compound  case  functional  remark  solute binding energy at the most stable site relative to a substitutional site in bulk W, negative if bound [eV]
bcc W Σ5 (310)[001] symmetrical tilt grain boundary with Mo impurity  one solute atom per 0.79 nm²  RPBE  the same calculation in r2SCAN missed its lab check  -0.10